Al₂BPAs₂ (#156), (0001) in-plane biaxial strain of +1%, no out-of-plane cell relaxation by DFT-PBEsol -> E(ε) − E(0) 2.149 meV atom⁻¹, ⟨σ_∥⟩ (tension positive) 1.818 GPa
Cu₂Te₂S (#12), (001) in-plane biaxial strain of +3%, no out-of-plane cell relaxation by SOGGA -> density of electronic states g(E) within roughly 0.2 eV on either side of the Fermi level 0.471 states/eV per atom, E(ε) − E(0) 15.73 meV atom⁻¹, ⟨σ_∥⟩ (tension positive) 3.764 GPa